Computed values

TaP (tantalum monophosphide) (P6̄m2, #187), Ta-site Zr (Zr_Ta), doped at 1 in 18, biaxially strained by -1.2% in the (0001) plane by PET-OMat-S (machine-learned potential) => substitution energy -0.53 eV